compound & space group & method & result \\
\hline
LuSc3(BO3)4 & P-1 & r²SCAN & Bader volume averaged over Lu sites 11.6 Å3; Bader volume averaged over Sc sites 8.5 Å3; Bader volume averaged over B sites 1.5 Å3; Bader volume averaged over O sites 13.6 Å3 \\
ScCoF$_5$ & #15 & r2SCAN+U shifted to the HSE06 gap & optical absorption edge at 1 μm⁻¹ (direct transitions only) 5.86 eV; computed optical absorption onset relative to E$_g$ 0.52 eV; optical absorption edge at 10 μm⁻¹ (direct transitions only) 6.73 eV; direct contribution to the absorption coefficient at 589 nm 0.00 per μm; maximum theoretical PV efficiency for a 0.5-micrometer-thick absorber (direct absorption only) 0.0 % \\
Zn$_2$O$_5$S & #12 & r2SCAN shifted to the HSE06 gap & optical absorption edge at 1 μm⁻¹ (direct transitions only) 6.19 eV; computed optical absorption onset relative to E$_g$ 0.80 eV; optical absorption edge at 10 μm⁻¹ (direct transitions only) 7.22 eV; direct contribution to the absorption coefficient at 589 nm 0.00 per μm; maximum theoretical PV efficiency for a 0.5-micrometer-thick absorber (direct absorption only) 0.0 % \\
Sn$_4$Au$_4$Y$_3$ & #71 & r²SCAN & D(E$_F$) with spin-orbit interaction 0.19 per eV per atom \\
BaAmO3 & Imma & r²SCAN & magnitude of the Am spin magnetic moment with spin-orbit coupling 4.40 Bohr magnetons; total spin magnetization with SOC 4.84 μB per formula unit \\
RhNa$_2$F$_5$ & #63 & r²SCAN & average Na Bader charge 0.91 e; average Rh Bader charge 1.69 e; average F Bader charge -0.70 e \\
Cu$_4$MgGe & #216 & r²SCAN & per-atom electron population of the occupied Cu(3d) states 9.8; E$_F$-referenced center of mass of the occupied Cu 3d partial DOS -3.12 eV; per-atom electron population of the occupied Ge(4s) states 1.7; E$_F$-referenced center of mass of the occupied Ge 4s partial DOS -8.42 eV; per-atom electron population of the occupied Ge(4p) states 3.6; E$_F$-referenced center of mass of the occupied Ge 4p partial DOS -3.50 eV \\
fergusonite lutetium niobate & - & r²SCAN & Bader volume averaged over Lu sites 11.3 Å3; Bader volume averaged over Nb sites 9.5 Å3; Bader volume averaged over O sites 12.6 Å3 \\
SrCa8Sb6 & R-3 & r2SCAN+rVV10 & elastic stiffness C15 3.4 GPa \\
Rh$_4$Ge$_3$Sb & #6 & r²SCAN & elastic stiffness C44 76.9 GPa; elastic stiffness C55 84.0 GPa; elastic stiffness C66 95.0 GPa; elastic stiffness C15 -4.6 GPa; elastic stiffness C25 -4.1 GPa; elastic stiffness C35 9.9 GPa \\
Ag$_{2}$Br$_{6}$ILi & P1, no. 1 & r2SCAN+rVV10 shifted to the HSE06 gap & refractive index n for 589 nm light polarised at 33° to the c axis 2.90; refractive index n for 589 nm light polarised at 60° to the c axis 2.02; n (λ = 589 nm, E at 30° to b) 3.82 \\
NpNa$_3$F$_7$ & #8 & r²SCAN & magnetic moment at the Np site 2.57 Bohr magnetons \\
Sn$_4$Ag$_3$ScSr$_2$ & #115 & r²SCAN & Im ε$_{inter}$ at ħω = 0.5 eV 24; Im ε$_{inter}$ at ħω = 0.75 eV 24; Im ε$_{inter}$ at ħω = 1 eV 17; Im ε$_{inter}$ at ħω = 1.25 eV 19; Im ε$_{inter}$ at ħω = 1.5 eV 19; Im ε$_{inter}$ at ħω = 2 eV 15 \\
BiI2F & Immm & r2SCAN+rVV10 & energy above the ground-state hull 74 meV/atom; cohesive energy E$_c$ 2.74 eV atom⁻¹; density ρ 5.68 g cm⁻³; formation energy with SOC -1.060 eV atom⁻¹ \\
CsSbCl$_4$ & #12 & r2SCAN+rVV10 shifted to the HSE06 gap & optical absorption edge at 1 μm⁻¹ (direct transitions only) 4.64 eV; computed optical absorption onset relative to E$_g$ 0.24 eV; optical absorption edge at 10 μm⁻¹ (direct transitions only) 4.66 eV; direct contribution to the absorption coefficient at 589 nm 0.00 per μm; maximum theoretical PV efficiency for a 0.5-micrometer-thick absorber (direct absorption only) 0.0 % \\
MnRh4Ga3 & R-3m & r²SCAN & magnetic moment at the Mn site 3.94 Bohr magnetons \\
PtCeCl$_6$ & #12 & r2SCAN+rVV10 & E(VB) − E(VB−1) 0.08 eV \\
AgTeO$_4$ & #2 & r²SCAN & per-atom electron population of the occupied O(2p) states 5.0; VBM-referenced center of mass of the occupied O 2p partial DOS -3.22 eV \\
LaPdSn2 & P21/m & r²SCAN & R(450 nm) 47 %; R(550 nm) 49 %; R(633 nm) 51 %; R(650 nm) 52 % \\
AlIn$_2$Mg & #99 & r²SCAN & unscreened intraband plasma energy 8.84 eV; lowest principal unscreened plasma frequency 7.57 eV; energy of the lowest-lying plasmon 11.90 eV; plasmonic figure of merit −ε′/ε″ at 633 nm 2.9; solar absorptance at zero transmittance 9 %; VLT (10 nm film) 13 % \\
NpRa$_6$O$_8$ & #225 & r2SCAN+U & magnetic moment per atom 0.20 Bohr magnetons per atom \\
V$_3$SbO$_9$ & #9 & r²SCAN & n-type DOS effective mass 1.9 m_0; electron effective density of states (Nc) at 300 K 6.7e+19 cm⁻³; energy separation to the next conduction band 0.15 eV; effective mass (holes) 8.6 m_0; density of states effective mass of holes 11 m_0; valence-band effective DOS at 300 K 9.1e+20 cm⁻³ \\
Ce2Sc2Si2C & I4/mmm & r²SCAN & zz component of the Sc electric-field-gradient tensor in its principal axis system -10.5 ×10²¹ V/m²; EFG asymmetry (Sc) 0.02; magnitude of e²qQ/h at the Sc site 56.0 MHz; Sc NQR frequency ν$_{NQR}$ (highest line) 12.0 MHz; zz component of the Si electric-field-gradient tensor in its principal axis system -0.29 ×10²¹ V/m²; EFG asymmetry (Si) 0.00 \\
Ba$_3$Sb$_2$P & #189 & r2SCAN+rVV10 & energy above the ground-state hull 28 meV/atom; cohesive energy E$_c$ 3.85 eV atom⁻¹; density ρ 4.84 g cm⁻³; formation energy with SOC -1.221 eV atom⁻¹ \\